Computed values

intermediate minimum on the potential energy surface for the gas-phase ligand exchange Rh(CH2CHCH2)(CO)2 + SiCl(CH3)3 → RhCl(CO)2 + Si(CH2CHCH2)(CH3)3, spin singlet, Rh-C retained and Rh-Cl formed, other reacting bonds absent by ωB97X-D3(BJ) -> Rh–C distance (bond broken in the reaction) 2.11 Å, bond order (Mayer) of the Rh–C bond broken on going from reactants to products 1.43, Si–Cl distance (bond broken in the reaction) 3.10 Å, bond order (Mayer) of the Si–Cl bond broken on going from reactants to products 0.04, r_Rh–Cl (bond formed during the reaction) 2.38 Å, Mayer bond order of the Rh–Cl bond formed in the reaction 0.81